Simulation summary

Ti2NbHfO8 [Pmm2, no. 25] / BEEF-vdW / near-Fermi-level density of states (DOS, window half-width ≈ 0.4 eV): 0.466 states/eV per atom
GaMo4GeC2 [P-6m2, no. 187], (11-20) surface plane, film 6.2 angstroms in thickness / DFT (r2SCAN) / surface formation energy: 2.22 J m-2
Y8As4PSe3 [R-3m, no. 166], neutral phosphorus-on-arsenic antisite (site 1 of 2), 32-atom host supercell / HSE12s / near-Fermi-level density of states (DOS, window half-width ≈ 0.4 eV): 0.258 states/eV per atom
stannite HgCu2SiTe4, (100) surface plane, film 12.2 angstroms in thickness / HSE12 / calculated band gap Eg: 0.50 eV
IrZrAs [P-62m, no. 189], (10-10) surface plane, film 5.7 angstroms in thickness / hybrid DFT (HSE06) (remark: doubtful: the cells may differ in a second way, such as a distortion that only some of them made, so their differences needn't come from the stated change) / near-Fermi-level density of states (DOS, window half-width ≈ 0.2 eV): 0.495 states/eV per atom
Pt4Si [P4/nmm], (100) surface, 5.9 Å film / BLYP / workfunction: 4.94 eV
silver orthothiophosphate (Ag3PS4) [Pmn2_1, no. 31], gallium substituting for silver (site 1 of 2), on 1 of 12 sublattice sites / rev-vdW-DF2 (remark: doubtful: it includes the strain energy of another functional's geometry) / substitution energy: 0.03 eV
Al5As2Sb3 [R3m], (11-20) surface, 4.2 Å film / SOGGA / ionization energy: 5.30 eV
Al3Co2Ti [P4/mmm, no. 123], lead substituting for aluminum (8-fold site), on 1 of 12 sublattice sites / r2SCAN+SOC / near-Fermi-level density of states (DOS, window half-width ≈ 0.4 eV): 0.618 states/eV per atom
FeOsLa2Si4 [Pm, no. 6] / MACE-MPA-0 (machine-learned potential) / cell volume per atom: 18.8 Å³/atom
Zn6TaTi2 [P6/mmm, no. 191] / HSEsol / calculated band gap Eg: 0.00 eV
Ca4PdIn [C2/c], (010) surface, 13.8 Å film / hybrid DFT (HSE06) / near-Fermi-level density of states (DOS, window half-width ≈ 0.2 eV): 0.522 states/eV per atom